## LiLa2NbO6 (space group P21/c)
HSE06 hybrid DFT results
computed band-gap energy: 5.16 eV

## Tl2ZrBr6 (space group C2/m), (001) surface, 12.2 Å film
HSE06 hybrid DFT results
conduction band minimum below the vacuum level: 3.59 eV

## Y$_{3}$PS$_{2}$ (space group P$\bar{3}$m1), (10$\bar{1}$0) face, t$_{film}$ = 13.5 Å
DFT (PBEsol) results
electronic density of states near the Fermi level (within about 0.2 eV): 0.416 states/eV per atom

## intermetallic TaNb$_{2}$W$_{8}$ (space group C2/m), (001) face, t$_{film}$ = 20.6 Å
DFT (PBEsol) results
electronic density of states near the Fermi level (within about 0.2 eV): 0.626 states/eV per atom